Calculations on Y3IrAu2In3 in P-62m with r²SCAN yield a Fermi-level DOS including spin-orbit effects of 0.62 per eV per atom.

Calculations on Ca$_{5}$Cu$_{2}$Au in I4/mcm with r²SCAN yield a Fermi-level DOS including spin-orbit effects of 0.57 per eV per atom.

Calculations on CaRh$_{4}$Sb$_{2}$ in P4$_{2}$/mnm with r²SCAN yield a Fermi-level DOS including spin-orbit effects of 0.60 per eV per atom.

Calculations on Pd8In2Bi in P4/mmm with r²SCAN yield a Fermi-level DOS including spin-orbit effects of 0.26 per eV per atom.

Calculations on Sr$_{3}$Ca$_{2}$Al$_{5}$Sn in P-6m2 with r²SCAN yield a Fermi-level DOS including spin-orbit effects of 0.37 per eV per atom.

Calculations on Nb$_{2}$PtCu in P4/mmm with r²SCAN yield a Fermi-level DOS including spin-orbit effects of 0.65 per eV per atom and a cohesive energy including spin-orbit coupling of 5.77 eV per atom.

With r²SCAN, we obtain for Ti$_{2}$TaIr in Ama2 a Fermi-level DOS including spin-orbit effects of 0.73 per eV per atom and a cohesive energy including spin-orbit coupling of 6.42 eV per atom.

With r²SCAN, we obtain for Y$_{6}$Al$_{2}$Bi in Immm a Fermi-level DOS including spin-orbit effects of 0.67 per eV per atom.

Calculations on TaRh$_{3}$Ga$_{2}$ in P4/mmm with r²SCAN yield a Fermi-level DOS including spin-orbit effects of 0.31 per eV per atom.

With r2SCAN+rVV10, we obtain for Ba$_{2}$AuHfTe$_{5}$ in Cmc2$_{1}$ a Fermi-level DOS including spin-orbit effects of 0.27 per eV per atom.

With r²SCAN, we obtain for CaMg2Pt2 in I4/mmm a Fermi-level DOS including spin-orbit effects of 0.36 per eV per atom and a cohesive energy including spin-orbit coupling of 3.97 eV per atom.

Calculations on Nb2SnC in C2/m with r²SCAN yield a Fermi-level DOS including spin-orbit effects of 0.48 per eV per atom.